First-principles data

r²SCAN on r²SCAN+rVV10 geometries gives a surface Ru atom (bonded to 6 Al and 4 Ru, and to C of the adsorbate; 0.1 Å above the adsorbate-free surface's top heavy atom; one of 2 alike) beside intact adsorbed CH2 on RuAl(110) (clean surface) (coverage = 1.00/nm2) a ground-state q_Bader(Ru) of -1.32 e and a Bader charge on core-ionised Ru, counting the hole's positive charge of -1.27 e.
r²SCAN on r²SCAN+rVV10 geometries gives a surface Ru atom (bonded to 2 H and 9 Ru; level with the adsorbate-free surface's top heavy atom) beside reacted Sn(NMe2)4 (split into C6H18N3Sn (on Ru) and C2H7N (with H from the slab, with no bond to the surface)) on Ru(0001) with one fcc-bound H atom per top-layer Ru atom (coverage = 0.99/nm2) (remark: other products may be lower) a ground-state q_Bader(Ru) of 0.12 e and a Bader charge on core-ionised Ru, counting the hole's positive charge of -0.19 e.
r2SCAN meta-GGA predicts that a substitutional Ru atom in W (Im3̄m, cubic) has a QTAIM atomic charge q(Ru) of -0.75 e, a local magnetic moment on Ru of 0.0 μ_B, a relaxation volume of -1.9 Å³ and a nearest Ru–W separation of 2.75 Å.
r²SCAN on r²SCAN+rVV10 geometries predicts that a Ru atom (bonded to 10 C) of gaseous bis(ethylcyclopentadienyl)ruthenium (Ru(EtCp)2) (isolated molecule) has a ground-state q_Bader(Ru) of 0.59 e and a Bader charge on core-ionised Ru, counting the hole's positive charge of 0.37 e.
r2SCAN meta-GGA gives a substitutional Ru impurity at the Ni site in NiSi (Pnma, orthorhombic) a QTAIM atomic charge q(Ru) of -1.08 e, a local magnetic moment on Ru of 0.0 μ_B, a relaxation volume of 4.8 Å³, a nearest Ru–Si separation of 2.31 Å and a nearest Ru–Ni separation of 2.68 Å.
r2SCAN meta-GGA gives a substitutional Ru impurity at the Ta site in TaC (Fm3̄m, cubic) a QTAIM atomic charge q(Ru) of 0.72 e, a local magnetic moment on Ru of 0.0 μ_B, a relaxation volume of -1.4 Å³ and a nearest Ru–C separation of 2.24 Å.
r2SCAN meta-GGA predicts that amorphous Ni₅₀Ta₅₀ with one added Ru atom (initially placed in the largest voids and relaxed, averaged over sites) (remark: a learned potential made the glass) has a Bader effective charge of Ru at its stable site, positive for electron loss of -1.03 e, an atoms-in-molecules (AIM) volume of Ru at its stable site of 17.6 Å³, a Ru magnetic moment at the energy minimum of 0.0 μ_B and a distance from Ru to its nearest neighbor at rest of 2.45 Å.
r2SCAN meta-GGA gives a substitutional Ru impurity at the N site in Nb₂N (P3̄1m, trigonal) (lowest-energy inequivalent site) a QTAIM atomic charge q(Ru) of -1.53 e, a local magnetic moment on Ru of 0.0 μ_B, a relaxation volume of 15.4 Å³ and a nearest Ru–Nb separation of 2.30 Å.